Simulation summary

SnGeBi4Se4Te4, 2D sheet / HSE06@PBE (remark: doubtful: the step to a band edge, which was taken from another method's bands, may not hold here) / ionisation energy 4.94 eV
GaIn3Se3S, 2D sheet, biaxially strained in plane by +0.75% / DFT-PBE / ionisation energy 5.98 eV
ZrHfS4, 2D sheet / DFT (LDA) / ionisation energy 6.52 eV
MoWO6, 2D sheet, biaxially strained in plane by +1.6% / TPSS (remark: doubtful) / ionisation energy 8.74 eV
germanium(II) sulfide, 2D sheet / DFT-PBE (remark: doubtful) / ionisation energy 6.54 eV
Pt2HfSSe5, 2D sheet, uniaxial ε = -2% along the shortest lattice translation / DFT-PBE (remark: doubtful) / ionisation energy 5.36 eV
Hg3AsSe4I, sheet, +0.5% biaxial strain in its plane / DFT (LDA) (remark: doubtful) / ionisation energy 5.80 eV
H4MgCdO4, 2D sheet, biaxially strained in plane by +4% / DFT (LDA) / ionisation energy 4.59 eV
GST-124, 2D sheet, uniaxial Δa/a_0 = +4% at fixed transverse dimensions, with a the shortest lattice vector / hybrid DFT (HSE06) (remark: doubtful: the step to a band edge, which was taken from another method's bands, may not hold here) / ionisation energy 4.88 eV
GeSb2Se2Te2, 2D sheet, in-plane uniaxial ε = +2%, ⊥ shortest lattice translation / DFT (LDA) (remark: doubtful) / ionisation energy 4.71 eV
molybdenum(IV) selenide, 2D sheet, lattice fixed to that of MoS2 / DFT-PBE / ionisation energy 5.14 eV
GaInS2, 2D sheet, lattice fixed to that of InGaSe2 / hybrid DFT (HSE06) / ionisation energy 6.65 eV
Sb2Se2Te, sheet, +0.8% biaxial strain in its plane / PBE+D3(BJ) (remark: doubtful) / ionisation energy 5.41 eV
Bi2SSeTe, 2D sheet / PBE+SOC (remark: doubtful) / ionisation energy 6.03 eV
magnesium monoxide, 2D sheet / DFT-PBE / ionisation energy 4.92 eV
aluminum trichloride, 2D sheet, biaxially strained in plane by +3% / DFT-PBE / ionisation energy 8.09 eV
GaIn5Te6, 2D sheet / DFT-PBEsol / ionisation energy 5.47 eV
HfSSe, 2D sheet, uniaxial ε = +0.8% along the shortest lattice translation / SCAN / ionisation energy 6.05 eV
InS, sheet, on the lattice of InSe / HSE06@PBE / ionisation energy 6.12 eV
GeBi2Te4, 2D sheet, biaxially strained in plane by +1.5% / DFT-PBE (remark: doubtful) / ionisation energy 5.35 eV
TaInS2Se2, 2D sheet / DFT-PBEsol (remark: doubtful) / ionisation energy 5.68 eV
SnSiS2Se2, 2D sheet, biaxially strained in plane by -1.2% / PBEsol+SOC (remark: doubtful) / ionisation energy 5.49 eV
Ge2NBr, 2D sheet, lattice fixed to that of Ge2NI / PW91 / ionisation energy 5.45 eV
SnBiSbSe4, sheet / DFT (r2SCAN) (remark: doubtful) / ionisation energy 5.68 eV
SnZrPtSe6, 2D sheet / r²SCAN+SOC / ionisation energy 5.92 eV
ZrSnF6, 2D sheet, biaxially strained in plane by +0.5% / HSE06@PBE / ionisation energy 7.82 eV
manganese thiophosphate, 2D sheet, lattice fixed to that of MnPSe3 / rSCAN / ionisation energy 5.87 eV
cadmium(II) sulfide, 2D sheet / WC / ionisation energy 5.23 eV
InSb3Se3Te3, 2D sheet / rVV10 (remark: doubtful) / ionisation energy 5.40 eV
nickel dichloride, 2D sheet / HSEsol / ionisation energy 7.97 eV
MoWTe4, 2D sheet / DFT-PBE / ionisation energy 4.77 eV
Mo2S3Te, 2D sheet, biaxially strained in plane by -3% / DFT-PBE / ionisation energy 5.01 eV